Simulation summary

* NaLiTiF6 [P312]: HSE06 hybrid DFT calculated bandgap energy 6.95 eV
* Ti5TaSb2 [P-4m2], +1% uniaxial strain along [001]: r2SCAN meta-GGA mean strain normal to the load axis -0.270 %
* tetragonal Nb$_2$Cr$_3$ [I4/mmm]: DFT (PBEsol) calculated bandgap energy 0.00 eV
* rhombohedral Ag$_2$Cr$_3$TaS$_8$ [R$\bar{3}$m], all spins aligned parallel: DFT-LDA maximum local spin moment 2.547 Bohr magnetons